Calculated properties

| formula | space group | method | result |
|---|---|---|---|
| cubic GaAgTl2F6 | Fm-3m | r²SCAN | Vzz(Tl) 0.00 ×10²¹ V/m²; Vzz(Ag) 0.00 ×10²¹ V/m²; Vzz(Ga) 0.00 ×10²¹ V/m²; Vzz(F) 9.59 ×10²¹ V/m²; EFG asymmetry parameter η at the F site 0.00 |
| C18H15ClO4 | P21 | r2SCAN+rVV10 | Vzz(Cl) 34.6 ×10²¹ V/m²; EFG asymmetry parameter η at the Cl site 0.15; unsigned quadrupole coupling constant (QCC) of Cl 68.3 MHz; highest ν_NQR(Cl) 34.3 MHz |
| tetragonal SnAgTi2 | P4/mmm | r²SCAN | Vzz(Ti) -2.66 ×10²¹ V/m²; EFG asymmetry parameter η at the Ti site 0.21; unsigned quadrupole coupling constant (QCC) of Ti 15.9 MHz; highest ν_NQR(Ti) 3.39 MHz; Vzz(Ag) -11.1 ×10²¹ V/m²; EFG asymmetry parameter η at the Ag site 0.00 |
| trigonal Hf6ON2 | P-31m | r²SCAN | Vzz(Hf) 6.94 ×10²¹ V/m²; EFG asymmetry parameter η at the Hf site 0.99; unsigned quadrupole coupling constant (QCC) of Hf 566 MHz; highest ν_NQR(Hf) 108 MHz; Vzz(O) -0.20 ×10²¹ V/m²; EFG asymmetry parameter η at the O site 0.00 |
| CuMn2(PO4)2 | P-1 | r2SCAN+U | Vzz(Cu) -7.58 ×10²¹ V/m²; EFG asymmetry parameter η at the Cu site 0.05; unsigned quadrupole coupling constant (QCC) of Cu 40.3 MHz; highest ν_NQR(Cu) 20.2 MHz; Vzz(Mn) 3.46 ×10²¹ V/m²; EFG asymmetry parameter η at the Mn site 0.46 |
| monoclinic HfAgCsSe3 | P21/m | r2SCAN+rVV10 | Vzz(Hf) -11.8 ×10²¹ V/m²; EFG asymmetry parameter η at the Hf site 0.51; unsigned quadrupole coupling constant (QCC) of Hf 958 MHz; highest ν_NQR(Hf) 200 MHz |
| pyrochlore Mn2Y2O7 | - | r2SCAN+U | Vzz(Y) -13.7 ×10²¹ V/m²; EFG asymmetry parameter η at the Y site 0.00; Vzz(Mn) 2.53 ×10²¹ V/m²; EFG asymmetry parameter η at the Mn site 0.00; unsigned quadrupole coupling constant (QCC) of Mn 20.2 MHz; highest ν_NQR(Mn) 6.05 MHz |
| monoclinic C5H12ClNO | P21/c | r2SCAN+rVV10 | Vzz(O) -12.2 ×10²¹ V/m²; EFG asymmetry parameter η at the O site 0.85; unsigned quadrupole coupling constant (QCC) of O 7.57 MHz; highest ν_NQR(O) 2.05 MHz; Vzz(N) -9.36 ×10²¹ V/m²; EFG asymmetry parameter η at the N site 0.19 |
| trigonal AlMn8V3 | P3m1 | r²SCAN | Vzz(Al) -1.07 ×10²¹ V/m²; EFG asymmetry parameter η at the Al site 0.00; unsigned quadrupole coupling constant (QCC) of Al 3.78 MHz; highest ν_NQR(Al) 1.13 MHz |
| hexagonal Pd2IrMg3Y3 | P-62m | r²SCAN | Vzz(Y) -0.52 ×10²¹ V/m²; EFG asymmetry parameter η at the Y site 0.50; Vzz(Mg) 0.95 ×10²¹ V/m²; EFG asymmetry parameter η at the Mg site 0.28; unsigned quadrupole coupling constant (QCC) of Mg 4.59 MHz; highest ν_NQR(Mg) 1.36 MHz |
| rhombohedral Ra2AsBr | R-3m | r2SCAN+rVV10 | Vzz(Br) -2.10 ×10²¹ V/m²; EFG asymmetry parameter η at the Br site 0.00; unsigned quadrupole coupling constant (QCC) of Br 15.7 MHz; highest ν_NQR(Br) 7.85 MHz |
| monoclinic Zr3MgP4 | P2/c | r²SCAN | Vzz(Mg) -0.19 ×10²¹ V/m²; EFG asymmetry parameter η at the Mg site 0.09; unsigned quadrupole coupling constant (QCC) of Mg 0.933 MHz; highest ν_NQR(Mg) 0.279 MHz |